First-principles data

We ran PBEsol+D3 on the (100) surface of In3AsSb2 (Imm2) (6.9 Å film) and found that its VBM depth below vacuum is 4.66 eV.
When the (11-20) surface of Cd3S2Se (P3m1) (4.3 Å film) is calculated with revPBE (remark: doubtful: it includes the strain energy of another functional's geometry), the surface formation energy is 0.19 J/m².